{"formula": "Sn4SiCGe4", "sg": "P1", "case": "(001) biaxial strain, ε = +1%", "xc": "PET-OMAD-S (machine-learned potential)", "average volume per atom [Å^3/atom]": 24.0}
{"formula": "intermetallic Mn2Co2Al7", "sg": "C2/m", "case": "(001) biaxial strain, ε = +1%", "xc": "MACE-MPA-0 (machine-learned potential)", "elastic strain energy [meV atom⁻¹]": 1.737, "average of the two in-plane principal stresses (tension taken as positive) [GPa]": 2.030}